First-principles data

## Ta2AlC in P63/mmc, Na migration by the vacancy mechanism, on Al's site, paired with a vacancy of Al
PBEsol on r2SCAN geometries results
remark: the same calculation in r2SCAN missed its lab check
diffusion activation energy at constant vacancy concentration: 0.95 eV

## Si2H6* → 2 SiH3* on Si-terminated TaSi2(10-12) with 6.5 nm⁻² of preadsorbed I, supercell area of 1.53 nm²
harmonic transition-state theory on rev-vdW-DF2 results
remark: this method missed its lab check on clean surfaces' barriers; the surface itself rearranges; the layer rearranges into a higher form than its reference, and a lower one may exist; an adsorbed state may be short-lived; the search may have missed a lower arrangement of the layer; no saddle, and the path may rise further
lg(k_rev/s⁻¹) at 300 °C, site-normalised, unit coverages: 9.4

## monoclinic zirconium(IV) oxide in P2_1/c, vanadium replacing zirconium, q = +2, S = 1/2, approximately C1 symmetry
HSE06 results
remark: a lower, rearranged state exists
total spin population on the O atoms: 1.05 electrons
total spin population on the V atoms: -0.02 electrons
total spin population on the Zr atoms: -0.03 electrons

## 4H-SiC in P63mc, Mg on Si's site next to Sc on Si's site, 4H polytype, charge +1, spin 2, on the hexagonal site of Si and the quasi-cubic site of Si, about Cs symmetry, nucleus: C with 3 Si at 1.86 to 1.88 Å and 1 Sc at 2.16 Å, with the most spin
HSE06 results
remark: the ground state is unsure
carbon-13 contact hyperfine coupling: 15.2 MHz
¹³C anisotropic hyperfine parameter b (A∥ = a + 2b): 13.9 MHz
site spin magnetisation (Voronoi-cell integration): 0.586 electrons
s-projected spin magnetization within the atom's PAW sphere: 0.019 electrons
atomic p spin population ρ_p (PAW sphere): 0.312 electrons

## titanium monoaluminide (TiAl) in P4/mmm, one He atom captured by the Al monovacancy, He, CN = 5 Ti + 7 Al, one Ti atom relocated from its own site to an Al site, E_sol including vacancy formation, vs He gas and the pure element Al
r2SCAN results
remark: not checked against measurements; run without spin, though r2SCAN would give the crystal moments
dissolution energy neglecting zero-point vibrations: 4.45 eV
solution energy E_sol including zero-point energy: 4.51 eV

## bare Co(0001) surface, ordered monolayer of the alkyne C20H38 (R-C≡CH → RCC* + ½ H2, R = octadecyl), areal density 3.81 nm⁻², 1-molecule supercell
rev-vdW-DF2 results
remark: not checked against measurements; uncertain by about 0.2 μB
change in slab spin moment due to the molecular overlayer (ferromagnetic state): -1.8 μB per molecule

## amorphous HfO2 bearing 6.7 fluorine atoms per square nanometer, surface F atom (bonded to Hf, and to Mo of the adsorbate; 2.0 Å below the adsorbate-free surface's top heavy atom) beside intact adsorbed MoO2Cl2, surface coverage 0.84 nm⁻²
r2SCAN ΔSCF on r2SCAN+rVV10 geometries results
remark: its lab check passed, but had no case like this; one small patch, and a learned potential made the glass; the surface is metastable, as it has a lower form; at best metastable, as a reacted form is lower
F 1s core ionization energy (relative to the vacuum level of the surface with no adsorbate, calibrated using one experimental peak): 691.17 eV

## bare Si(001) slab with the (2×1) reconstruction, band of the Ge-Si stretch of SiH3 bonded to Ge (one mode per cell) at the reacting site after the step SiH4(g) → SiH3* + H* (at neighbouring atoms of two dimers in one row (bare Ge and bare Ge)), 2.4 nm² surface cell
rev-vdW-DF2 results
remark: the product may have lower forms
harmonic wavenumber: 338 cm^-1

## chlorine incorporated in place of oxygen in an amorphous oxide of In, Ga and Zn in the atomic ratio 2:3:1, O site, d(Ga–O) = 1.84, 1.85 Å and d(In–O) = 2.16 Å in the defect-free cell
HSE06 (relaxed in HSE06) results
remark: a learned potential made the glass; not checked against measurements; one site in one model
Fermi level, counted upwards from the conduction band minimum, at which the ion takes two electrons and parts into a neutral O vacancy and a distant ion (charge +1): -0.08 eV

## a-InGaZnO4 (cooling rate 3 K/ps), O atom (bonded to 1 In, 2 Ga and 1 Zn; 3.28 Å from the defect) at an O vacancy with one H 2.2 Å away (charge -1; as H on metal; the missing O was bonded to 2 Ga and 1 Zn; the metals nearest to the vacant site are Ga at 1.6 Å, Ga at 1.6 Å, Zn at 2.1 Å, Ga at 3.2 Å and Zn at 3.4 Å)
HSE06 on r2SCAN geometries results
remark: such values missed their lab check; a learned potential made the glass; metals trap two of the electrons, and in HSE06 such forms are almost never as stable as charge +1
oxygen-17 quadrupolar coupling C_Q: 3.67 MHz

## amorphous In-Zn oxide (In:Zn = 5:1), O atom (bonded to 4 In; 3.88 Å from the defect) at interstitial H (charge -1; as a hydroxyl; nearest metals Zn at 2.5 Å, Zn at 2.6 Å, In at 2.7 Å, In at 2.7 Å and In at 2.8 Å)
LAK on r2SCAN geometries results
remark: such values missed their lab check; a learned potential made the glass; it may ionize in a larger cell; metals trap two of the electrons, and in HSE06 such forms are almost never as stable as charge +1
oxygen-17 quadrupolar coupling C_Q: -1.40 MHz

## OH-terminated α-cristobalite SiO2(101) with 4.9 OH nm⁻² as single silanols, reaction O-Si(OH)(OEt)2* + H2O → O-Si(OH)2(OEt)* + EtOH (co-reactant's ligand exchange; following O-H* + Si(OEt)4 → O-Si(OEt)3* + EtOH and then O-Si(OEt)3* + H2O → O-Si(OH)(OEt)2* + EtOH; the grafted Si is bonded to one O of the surface), cell area 1.63 nm²
RPBE//r2SCAN+rVV10 results
remark: not checked against measurements
E(pre-reaction complex) − E(surface) − E(gas-phase reactant): -0.29 eV
ΔE_rxn (separated reactants → separated products): -0.07 eV
final-state energy with the by-product desorbed, referenced to the isolated reactants (best site found): -0.12 eV
E(adsorbed products before desorption) − E(separated reactants): -0.36 eV
energy of desorption of the volatile reaction product: 0.29 eV

## bare TiN(100), band of the symmetric C-H stretch of CH3 bonded to Si (3 modes per cell) at the reacting site after the step SiMe3Cl → SiMe3* + Cl*, 1.2 nm² cell
r2SCAN+rVV10 results
remark: the product may have lower forms
⟨d⟩ of the stretching bonds: 1.099 Å
longitudinal Cartesian force constant between the bonded atoms: 28.8 eV/Å²

## otherwise H-covered Ge(001)-2×1, band of the symmetric Ge-B stretch of BH2 bonded to two Ge (one mode per cell) at the reacting site after the step B2H6(g) → BH3* + BH3(g) (at the two atoms of one dimer (bare Ge and bare Ge)), 2.6 nm² cell
PBEsol results
remark: the product may have lower forms
harmonic wavenumber: 457 cm^-1

## sapphire (aluminum(III) oxide), nitrogen replacing oxygen complexed with gallium replacing aluminum (NO–GaAl), charge -1, C1 symmetry, atom: the defect's N, with 3 Al and 1 Ga as neighbours
r2SCAN results
on-site force constant along the stiffest axis (all other atoms fixed): 39.6 eV/Å²
on-site force constant along the intermediate principal axis (all other atoms fixed): 31.5 eV/Å²
minimum principal value of the onsite force-constant tensor Φ_ii (all other atoms clamped): 16.5 eV/Å²

## amorphous In-Ga-Zn oxide (In:Ga:Zn = 4:1:1), O atom (bonded to 2 In and 1 Ga; to 3 In without the defect; 3.83 Å from the defect) at interstitial H (charge +1; as a hydroxyl; nearest metals Ga at 2.6 Å, In at 2.6 Å, In at 2.8 Å, In at 3.0 Å and In at 3.3 Å)
r2SCAN results
remark: such values missed their lab check; a learned potential made the glass; the structure isn't a minimum in HSE06; includes a lasting rearrangement of the glass
oxygen-17 quadrupolar coupling C_Q: 4.77 MHz
η_Q: 0.77